DFT results

At the transition-state theory on r²SCAN+rVV10 level, the reaction Ru(EtCp)2 → C14H17Ru* + H* (by C-H scission; Ru(EtCp)2 = bis(ethylcyclopentadienyl)ruthenium) at a full inhibitor layer of diethyl sulfide (bound by Et2S → C4H9S* + ½ H2; 2.7 per nm²) on bare Cu(111) (1.48 nm² cell, gas at 10 Pa) (remark: not checked against measurements; an unconfirmed saddle; assumes that the H is carried off; the inhibitors move aside, over an unknown barrier; with estimated vibrations) shows a log10 of the site-normalised net rate (s⁻¹) at 150 °C, parallel reactions not considered of -11.6, a log10 of the site-normalised net rate (s⁻¹) at 250 °C, parallel reactions not considered of -9.5 and a log10 of the site-normalised net rate (s⁻¹) at 350 °C, parallel reactions not considered of -8.0.
At the transition-state theory on optB88-vdW//r²SCAN+rVV10 level, the reaction Mo(CO)6 → Mo(CO)5* + CO at a full inhibitor layer of acetylacetone (enol) (bound by Hacac + NH2* → C5H7O2* + NH3; 3.4 per nm²), less one molecule per cell, on a-Si3N4 surface bearing 4.3 NH2 groups and 4.3 NH groups per nm² (1.16 nm² periodic slab, gas held at 10 Pa) (remark: not checked against measurements; from a constrained structure, not a true saddle; its edge-sharing tetrahedra may be unusually reactive; one patch of a glass that a learned potential made; the slab has a lower form; with estimated vibrations) shows a log10 of the site-normalised net rate (s⁻¹) at 150 °C, parallel reactions not considered of -14.2, a log10 of the site-normalised net rate (s⁻¹) at 250 °C, parallel reactions not considered of -11.6 and a log10 of the site-normalised net rate (s⁻¹) at 350 °C, parallel reactions not considered of -9.7.
At the transition-state theory on r²SCAN+rVV10 level, the reaction MoO2Cl2 → MoO2Cl* + Cl* at a full inhibitor layer of 1-hexyne (bound by BuCCH → C6H9* + ½ H2; 5.9 per nm²), less one molecule per cell, on bare (110) face of molybdenum (1.54 nm² periodic slab, gas held at 10 Pa) (remark: not checked against measurements; from a constrained structure, not a true saddle; the rate leaves out the wait in a deeper state, so may be far too fast; the top may be a constrained point on the way into the layer; with estimated vibrations) shows a log10 of the site-normalised net rate (s⁻¹) at 250 °C, parallel reactions not considered of -1.0, a log10 of the site-normalised net rate (s⁻¹) at 400 °C, parallel reactions not considered of -0.9 and a log10 of the site-normalised net rate (s⁻¹) at 550 °C, parallel reactions not considered of -0.8.
At the transition-state theory on ωB97M-V//r²SCAN+rVV10 level, the reaction O-H* + Ru(cymene)(chd) → O-Ru(cymene)(chd·H)* (Ru(cymene)(chd) = (1,3-cyclohexadiene)(p-cymene)ruthenium) on SiOCH, modeled as methylated amorphous SiO2 with 2.8 Si-CH3 and 1.4 OH per nm² (1.45 nm² periodic slab, gas held at 10 Pa) (remark: r2SCAN+rVV10 missed its lab check on sticking probabilities; a lower path may exist; one patch of a glass that a learned potential made; the product can fall back, so it assumes a further step that takes 1 s; the slab may have a lower form) shows a log10 of the site-normalised net rate (s⁻¹) at 150 °C, parallel reactions not considered of -8.4, a log10 of the site-normalised net rate (s⁻¹) at 250 °C, parallel reactions not considered of -9.9, a log10 of the site-normalised net rate (s⁻¹) at 350 °C, parallel reactions not considered of -10.9 and a log10 of the site-normalised net rate (s⁻¹) at 450 °C, parallel reactions not considered of -11.7.
At the transition-state theory on r²SCAN+rVV10 level, the reaction Hf(NMe2)4 → C8H23HfN4* + H* (by C-H scission; Hf(NMe2)4 = tetrakis(dimethylamido)hafnium) at a full inhibitor layer of aniline (bound by aniline + OH* → C6H6N* + H2O; 3.8 per nm²), less one molecule per cell, on disordered RuO2/Ru(0001) with 3.8 OH nm⁻², a stand-in for ruthenium's native oxide (1.57 nm² periodic slab, gas held at 10 Pa) (remark: not checked against measurements; its electronic state is in doubt; one patch of a glass that a learned potential made; the product can fall back, so it assumes a further step that takes 1 s; with estimated vibrations) shows a log10 of the site-normalised net rate (s⁻¹) at 150 °C, parallel reactions not considered of -2.5, a log10 of the site-normalised net rate (s⁻¹) at 250 °C, parallel reactions not considered of -4.5 and a log10 of the site-normalised net rate (s⁻¹) at 350 °C, parallel reactions not considered of -6.7.
At the transition-state theory on optB88-vdW//r²SCAN+rVV10 level, the reaction RuO4 → RuO4 (which only trades O with the surface, and is left with no bond to it) on amorphous WO3 with 4.1 × 10¹⁴ OH/cm² (model of W native oxide) (1.46 nm² periodic slab, gas held at 10 Pa) (remark: r2SCAN+rVV10 missed its lab check on sticking probabilities; a product has no bond to the surface, and might desorb; one patch of a glass that a learned potential made; the product can fall back, so it assumes a further step that takes 1 s; the saddle covers only part of the step; the saddle may be that of another motion) shows a log10 of the site-normalised net rate (s⁻¹) at 150 °C, parallel reactions not considered of -6.7, a log10 of the site-normalised net rate (s⁻¹) at 250 °C, parallel reactions not considered of -7.0, a log10 of the site-normalised net rate (s⁻¹) at 350 °C, parallel reactions not considered of -7.8 and a log10 of the site-normalised net rate (s⁻¹) at 450 °C, parallel reactions not considered of -8.3.
At the transition-state theory on HSE06-D3(BJ)//r²SCAN+rVV10 level, the reaction O-H* + Ru(EtCp)2 → O-Ru(EtCp)* + EtCpH (Ru(EtCp)2 = bis(ethylcyclopentadienyl)ruthenium) at a full inhibitor layer of aniline (bound by aniline + OH* → C6H6N* + H2O; 4.5 per nm²) on amorphous Al2O3 surface bearing 7.2 OH groups per nm² (1.11 nm² periodic slab, gas held at 10 Pa) (remark: not checked against measurements; from a constrained structure, not a true saddle; one patch of a glass that a learned potential made; the final products' energy is unknown; the slab has a lower form; with estimated vibrations) shows a log10 of the site-normalised net rate (s⁻¹) at 150 °C, parallel reactions not considered of -109.2, a log10 of the site-normalised net rate (s⁻¹) at 250 °C, parallel reactions not considered of -88.8 and a log10 of the site-normalised net rate (s⁻¹) at 350 °C, parallel reactions not considered of -74.9.
According to transition-state theory on ωB97M-V//r²SCAN+rVV10, the reaction [C4H9O3P]H* + MoO2Cl2 → [C4H9O3P]MoO2Cl* + HCl at a full inhibitor layer of butylphosphonic acid (bound by BuPO3H2 + OH* → PC4H10O3* + H2O; 4.7 per nm²) on amorphous Ta2O5 surface bearing 4.7 OH groups per nm² (1.27 nm² periodic slab, gas held at 10 Pa) (remark: not checked against measurements; one patch of a glass that a learned potential made; the slab has a lower form; with estimated vibrations) has a log10 of the site-normalised net rate (s⁻¹) at 250 °C, parallel reactions not considered of -3.0, a log10 of the site-normalised net rate (s⁻¹) at 400 °C, parallel reactions not considered of -2.4 and a log10 of the site-normalised net rate (s⁻¹) at 550 °C, parallel reactions not considered of -1.9.
At the transition-state theory on optB88-vdW//r²SCAN+rVV10 level, the reaction Ru(chd)(CO)3 → Ru(chd)(CO)2* + CO* (Ru(chd)(CO)3 = tricarbonyl(1,3-cyclohexadiene)ruthenium) on bare TiN(100) (1.16 nm² cell, gas at 10 Pa) (remark: r2SCAN+rVV10 missed its lab check on sticking probabilities; the product can fall back, so it assumes a further step that takes 1 s) shows a log10 of the site-normalised net rate (s⁻¹) at 150 °C, parallel reactions not considered of 1.0, a log10 of the site-normalised net rate (s⁻¹) at 250 °C, parallel reactions not considered of -2.1, a log10 of the site-normalised net rate (s⁻¹) at 350 °C, parallel reactions not considered of -4.2 and a log10 of the site-normalised net rate (s⁻¹) at 450 °C, parallel reactions not considered of -5.7.
According to transition-state theory on rev-vdW-DF2//r²SCAN+rVV10, the reaction Ru(tmm)(CO)3 → C7H5O3Ru* + H* (by C-H scission; Ru(tmm)(CO)3 = tricarbonyl(trimethylenemethane)ruthenium) at a full inhibitor layer of (dimethylamino)trimethylsilane (bound by SiMe3(NMe2) → SiC5H14N* + ½ H2; 2.0 per nm²) on bare (110) face of tungsten (1.48 nm² periodic slab, gas held at 10 Pa) (remark: not checked against measurements; assumes that the H is carried off; with estimated vibrations) has a log10 of the site-normalised net rate (s⁻¹) at 150 °C, parallel reactions not considered of -9.5, a log10 of the site-normalised net rate (s⁻¹) at 250 °C, parallel reactions not considered of -8.3 and a log10 of the site-normalised net rate (s⁻¹) at 350 °C, parallel reactions not considered of -7.5.
According to transition-state theory on optB88-vdW//r²SCAN+rVV10, the reaction C2H5O* + H2 → EtOH + H* at a full inhibitor layer of ethanol (bound by EtOH → C2H5O* + ½ H2; 5.7 per nm²) on bare (0001) face of ruthenium (1.57 nm² periodic slab, gas held at 10 Pa) (remark: r2SCAN+rVV10 missed its lab check on layers' densities and losses; a barrierless path may exist; a higher saddle may lie on the way; includes a rearrangement of the surface; the adsorbed molecule has a nearly broken bond; the loss may only thin the layer) has a log10 of the site-normalised net rate (s⁻¹) at 150 °C, parallel reactions not considered of -0.6, a log10 of the site-normalised net rate (s⁻¹) at 250 °C, parallel reactions not considered of 0.4, a log10 of the site-normalised net rate (s⁻¹) at 350 °C, parallel reactions not considered of 0.8 and a log10 of the site-normalised net rate (s⁻¹) at 450 °C, parallel reactions not considered of 1.0.
According to transition-state theory on ωB97M-V//r²SCAN+rVV10, the reaction N-H* + SiH3Me → N-SiH2Me* + H2 (SiH3Me = methylsilane) on amorphous Si2N2O surface terminated with 1.7 NH2, 3.4 OH and 3.4 NH groups per nm² (1.18 nm² periodic slab, gas held at 10 Pa) (remark: r2SCAN+rVV10 missed its lab check on sticking probabilities; its edge-sharing tetrahedra may be unusually reactive; one patch of a glass that a learned potential made; the slab has a lower form; with estimated vibrations) has a log10 of the site-normalised net rate (s⁻¹) at 150 °C, parallel reactions not considered of -14.2, a log10 of the site-normalised net rate (s⁻¹) at 250 °C, parallel reactions not considered of -11.5, a log10 of the site-normalised net rate (s⁻¹) at 350 °C, parallel reactions not considered of -9.6 and a log10 of the site-normalised net rate (s⁻¹) at 450 °C, parallel reactions not considered of -8.2.
At the transition-state theory on rev-vdW-DF2//r²SCAN+rVV10 level, the reaction O-H* + Hf(NMe2)4 → O-Hf(NMe2)3* + HNMe2 (Hf(NMe2)4 = tetrakis(dimethylamido)hafnium) at a full inhibitor layer of aniline (bound by aniline + OH* → C6H6N* + H2O; 2.7 per nm²), less one molecule per cell, on amorphous TiO2 surface bearing 4.1 OH groups per nm² (1.46 nm² periodic slab, gas held at 10 Pa) (remark: not checked against measurements; from a constrained structure, not a true saddle; one patch of a glass that a learned potential made; the separated products may be too high; with estimated vibrations) shows a log10 of the site-normalised net rate (s⁻¹) at 150 °C, parallel reactions not considered of 4.1, a log10 of the site-normalised net rate (s⁻¹) at 250 °C, parallel reactions not considered of 4.1 and a log10 of the site-normalised net rate (s⁻¹) at 350 °C, parallel reactions not considered of 3.8.
At the transition-state theory on r²SCAN+rVV10 level, the reaction C5H7O2* + H2 → Hacac + H* at a full inhibitor layer of acetylacetone (enol) (bound by Hacac + OH* → C5H7O2* + H2O; 2.8 per nm²) on wz-CoO(0001) with 5.7 bridging OH nm⁻², as a model of the native oxide on cobalt (1.40 nm² periodic slab, gas held at 10 Pa) (remark: this method missed its lab check on layers' densities and losses; a higher saddle may lie on the way) shows a log10 of the site-normalised net rate (s⁻¹) at 150 °C, parallel reactions not considered of -15.2, a log10 of the site-normalised net rate (s⁻¹) at 250 °C, parallel reactions not considered of -10.7, a log10 of the site-normalised net rate (s⁻¹) at 350 °C, parallel reactions not considered of -7.8 and a log10 of the site-normalised net rate (s⁻¹) at 450 °C, parallel reactions not considered of -5.9.
At the transition-state theory on rev-vdW-DF2//r²SCAN+rVV10 level, the reaction RuO3(OH)* + H2 → RuHO3* + H2O on hydroxylated monoclinic ZrO2(-111), with 4.5 bridging OH per nm², carrying the product of O-H* + RuO4 → O-RuO3(OH)* (1.33 nm² periodic slab, gas held at 10 Pa) (remark: not checked against measurements; with estimated vibrations) shows a log10 of the site-normalised net rate (s⁻¹) at 150 °C, parallel reactions not considered of -9.5, a log10 of the site-normalised net rate (s⁻¹) at 250 °C, parallel reactions not considered of -7.1, a log10 of the site-normalised net rate (s⁻¹) at 350 °C, parallel reactions not considered of -5.5 and a log10 of the site-normalised net rate (s⁻¹) at 450 °C, parallel reactions not considered of -4.4.
At the transition-state theory on optB88-vdW//r²SCAN+rVV10 level, the reaction O-H* + MoO2Cl2 → O-MoO2Cl* + HCl at a full inhibitor layer of acetylacetone (enol) (bound by Hacac + OH* → C5H7O2* + H2O; 3.3 per nm²) on amorphous HfO2 surface bearing 6.7 OH groups per nm² (1.19 nm² periodic slab, gas held at 10 Pa) (remark: not checked against measurements; from a constrained structure, not a true saddle; one patch of a glass that a learned potential made; with estimated vibrations) shows a log10 of the site-normalised net rate (s⁻¹) at 250 °C, parallel reactions not considered of -3.2, a log10 of the site-normalised net rate (s⁻¹) at 400 °C, parallel reactions not considered of -2.7 and a log10 of the site-normalised net rate (s⁻¹) at 550 °C, parallel reactions not considered of -2.3.